LAK on r2SCAN geometries gives an O atom (bonded to 1 Ga and 3 Zn; 3.23 Å from the defect) at interstitial H (charge -1; as a hydroxyl; nearest metals Ga at 2.5 Å, Ga at 2.6 Å, Zn at 2.6 Å, Ga at 2.8 Å and Zn at 2.9 Å) in amorphous InGaZnO4 (cooled at 270 K/ps) (remark: such values missed their lab check; a learned potential made the glass; it may ionize in a larger cell; metals trap two of the electrons, and in HSE06 such forms are almost never as stable as charge +1) an oxygen-17 quadrupolar coupling C_Q of 3.05 MHz. HSE06 on r2SCAN geometries gives an O atom (bonded to 2 In, 1 Ga and 1 Zn; 2.98 Å from the defect) at interstitial H (charge +1; as a hydroxyl; nearest metals In at 2.6 Å, In at 2.7 Å, Ga at 2.9 Å, In at 3.0 Å and Ga at 3.1 Å) in a-InGaZnO (In:Ga:Zn = 3:1:2) (remark: such values missed their lab check; a learned potential made the glass) an oxygen-17 quadrupolar coupling C_Q of -2.72 MHz. LAK on r2SCAN geometries predicts that an O atom (bonded to 1 In, 1 Ga and 1 Zn; 2.83 Å from the defect) at interstitial H (charge -1; as H on metal; nearest metals Zn at 1.7 Å, In at 2.0 Å, In at 2.8 Å, In at 3.0 Å and Zn at 3.1 Å) in amorphous In-Ga-Zn oxide (In:Ga:Zn = 5:1:6) (remark: such values missed their lab check; a learned potential made the glass; usually not the lowest form at this charge) has an oxygen-17 quadrupolar coupling C_Q of -3.30 MHz. r²SCAN gives an O atom (bonded to 2 In and 2 Zn at 1.92 to 2.27 Å) in amorphous In-Ga-Zn oxide (In:Ga:Zn = 4:2:3) (defect-free, quenched sample 5) (remark: such values missed their lab check; a learned potential made the glass) an oxygen-17 quadrupolar coupling C_Q of 3.56 MHz and an asymmetry parameter η of the electric field gradient tensor of 0.61. LAK on r2SCAN geometries predicts that an O atom (bonded to 2 In and 1 Ga; 2.78 Å from the defect) at an O vacancy holding two H (charge 0; as two H on metals; the missing O was bonded to 3 In and 1 Zn; nearest metals In at 2.1 Å, In at 2.2 Å, Zn at 2.3 Å, In at 3.1 Å and In at 3.2 Å) in amorphous In-Ga-Zn oxide (In:Ga:Zn = 10:1:1) (remark: such values missed their lab check; a learned potential made the glass) has an oxygen-17 quadrupolar coupling C_Q of 4.15 MHz. HSE06 on r2SCAN geometries predicts that an O atom (of a hydroxyl; neighbours Ga at 1.92 Å (which has 4 O), Zn at 1.98 Å (4 O); H at 0.969 Å; 0.97 Å from the defect) at interstitial H (charge -1; as a hydroxyl; nearest metals Ga at 2.3 Å, Zn at 2.4 Å, Ga at 2.7 Å, Ga at 2.8 Å and Zn at 2.9 Å) in amorphous gallium zinc oxide with an atomic Ga:Zn ratio of 1:2 (remark: such values missed their lab check; a learned potential made the glass; metals trap two of the electrons, and in HSE06 such forms are almost never as stable as charge +1) has an oxygen-17 quadrupolar coupling C_Q of -6.41 MHz and an asymmetry parameter η of the electric field gradient tensor of 0.64. LAK on r2SCAN geometries gives an O atom (of a hydroxyl; neighbours Ga at 1.85 Å (which has 4 O), In at 2.22 Å (6 O); H at 0.969 Å; 0.97 Å from the defect) at interstitial H (charge +1; as a hydroxyl; nearest metals Ga at 2.5 Å, In at 2.7 Å, Ga at 2.8 Å, In at 3.1 Å and Ga at 3.2 Å) in a-InGaZnO (In:Ga:Zn = 1:4:1) (remark: such values missed their lab check; a learned potential made the glass; the sign means little, as η is near 1) an oxygen-17 quadrupolar coupling C_Q of 6.98 MHz and an asymmetry parameter η of the electric field gradient tensor of 0.99. HSE06 on r2SCAN geometries predicts that an O atom (bonded to 1 In and 3 Zn at 1.94 to 2.32 Å) in a-InGaZnO (In:Ga:Zn = 2:1:2) (non-defective cell, melt-quench realization 3) (remark: such values missed their lab check; a learned potential made the glass) has an oxygen-17 quadrupolar coupling C_Q of -4.36 MHz. LAK on r2SCAN geometries gives an O atom (bonded to 4 Ga; to 3 Ga without the defect; 3.70 Å from the defect) at an O vacancy holding one H (charge +1; as H on metal; the missing O was bonded to 3 Ga; nearest metals Ga at 1.7 Å, Ga at 1.8 Å, Ga at 2.2 Å, Ga at 3.5 Å and Ga at 3.5 Å) in amorphous gallium zinc oxide with an atomic Ga:Zn ratio of 5:1 (remark: such values missed their lab check; a learned potential made the glass) an oxygen-17 quadrupolar coupling C_Q of 3.12 MHz. HSE06 on r2SCAN geometries predicts that an O atom (bonded to 2 In and 2 Zn; 3.94 Å from the defect) at an O vacancy (charge 0; the missing O was bonded to 1 In and 2 Zn; nearest metals Zn at 1.6 Å, Zn at 1.7 Å, In at 1.9 Å, Zn at 3.0 Å and Zn at 3.0 Å) in amorphous In-Ga-Zn oxide (In:Ga:Zn = 1:3:6) (remark: such values missed their lab check; a learned potential made the glass) has an oxygen-17 quadrupolar coupling C_Q of 2.40 MHz. r²SCAN gives an O atom (bonded to 1 In and 2 Zn; 2.59 Å from the defect) at interstitial H (charge -1; as H on metal; nearest metals Zn at 1.7 Å, Zn at 1.8 Å, In at 2.1 Å, Zn at 3.1 Å and Zn at 3.7 Å) in amorphous indium zinc oxide with an atomic In:Zn ratio of 1:2 (remark: such values missed their lab check; a learned potential made the glass; usually not the lowest form at this charge; the sign means little, as η is near 1) an oxygen-17 quadrupolar coupling C_Q of -4.54 MHz and an asymmetry parameter η of the electric field gradient tensor of 0.94. r²SCAN gives an O atom (bonded to 3 In at 2.23 to 2.25 Å) in a-In2O3 (non-defective cell, melt-quench realization 4) (remark: such values missed their lab check; a learned potential made the glass) an oxygen-17 quadrupolar coupling C_Q of 2.94 MHz and an asymmetry parameter η of the electric field gradient tensor of 0.87. r2SCAN with semicore states gives an O atom (bonded to 2 Ga and 1 Zn at 1.85 to 1.92 Å) (the 2nd highest in coupling of 3 such) in a-InGaZnO (In:Ga:Zn = 1:3:2) (non-defective cell, melt-quench realization 7) (remark: such values missed their lab check; a learned potential made the glass) an oxygen-17 quadrupolar coupling C_Q of 4.28 MHz. LAK on r2SCAN geometries predicts that an O atom (bonded to 4 In; 2.94 Å from the defect) at an O vacancy (charge 0; the missing O was bonded to 2 In, 1 Ga and 1 Zn; nearest metals Ga at 1.6 Å, In at 1.7 Å, Zn at 2.1 Å, In at 2.5 Å and In at 3.5 Å) in a-InGaZnO (In:Ga:Zn = 2:3:1) (remark: such values missed their lab check; a learned potential made the glass) has an oxygen-17 quadrupolar coupling C_Q of -2.04 MHz. HSE06 on r2SCAN geometries predicts that an O atom (bonded to 2 In and 1 Ga; to 3 In and 1 Ga without the defect; 3.53 Å from the defect) at interstitial H (charge +1; as a hydroxyl; nearest metals Ga at 2.4 Å, Zn at 2.5 Å, Ga at 2.5 Å, Ga at 2.8 Å and In at 2.9 Å) in a-InGaZnO (In:Ga:Zn = 2:2:1) (remark: such values missed their lab check; a learned potential made the glass; includes a lasting rearrangement of the glass) has an oxygen-17 quadrupolar coupling C_Q of 5.39 MHz. LAK on r2SCAN geometries predicts that an O atom (bonded to 3 In and 1 Zn; 2.79 Å from the defect) at interstitial H (charge -1; as H on metal; nearest metals Zn at 1.6 Å, In at 1.8 Å, In at 3.0 Å, Ga at 3.2 Å and In at 3.2 Å) in a-InGaZnO (In:Ga:Zn = 4:1:1) (remark: such values missed their lab check; a learned potential made the glass; usually not the lowest form at this charge) has an oxygen-17 quadrupolar coupling C_Q of 1.80 MHz. r²SCAN predicts that an O atom (bonded to 3 In; 2.81 Å from the defect) at an O vacancy holding two H (charge 0; as two H on metals; the missing O was bonded to 1 In, 2 Ga and 1 Zn; nearest metals Ga at 1.8 Å, Ga at 2.1 Å, In at 2.1 Å, Zn at 2.6 Å and Zn at 3.6 Å) in a-InGaZnO (In:Ga:Zn = 1:2:1) (remark: such values missed their lab check; a learned potential made the glass) has an oxygen-17 quadrupolar coupling C_Q of 5.91 MHz and an asymmetry parameter η of the electric field gradient tensor of 0.13. r²SCAN predicts that an O atom (bonded to 4 In; 2.81 Å from the defect) at interstitial H (charge -1; as H on metal; nearest metals In at 1.8 Å, Ga at 2.0 Å, Ga at 2.6 Å, Zn at 2.8 Å and In at 3.4 Å) in a-InGaZnO (In:Ga:Zn = 5:1:3) (remark: such values missed their lab check; a learned potential made the glass; usually not the lowest form at this charge) has an oxygen-17 quadrupolar coupling C_Q of -2.45 MHz and an asymmetry parameter η of the electric field gradient tensor of 0.87. HSE06 on r2SCAN geometries predicts that an O atom (bonded to 1 In and 3 Zn; 3.54 Å from the defect) at an O vacancy holding one H (charge +1; as H on metal; the missing O was bonded to 2 In and 2 Zn; nearest metals Zn at 1.8 Å, Zn at 2.3 Å, In at 2.5 Å, In at 2.6 Å and Zn at 2.8 Å) in amorphous indium zinc oxide with an atomic In:Zn ratio of 1:3 (remark: such values missed their lab check; a learned potential made the glass) has an oxygen-17 quadrupolar coupling C_Q of -2.66 MHz. HSE06 on r2SCAN geometries gives an O atom (bonded to 2 In and 1 Ga at 1.95 to 2.07 Å) in amorphous In-Ga oxide (In:Ga = 1:1) (defect-free, quenched sample 1) (remark: such values missed their lab check; a learned potential made the glass) an oxygen-17 quadrupolar coupling C_Q of 5.88 MHz.